First-principles data

r2SCAN gives NaPt$_4$Ga$_2$ (space group P4$_2$/mnm, tetragonal) (without spin polarization) an enthalpy of formation of -0.58 eV atom⁻¹.

PBE gives CaNiGe (space group Pnma) an enthalpy of formation of -0.53 eV atom⁻¹.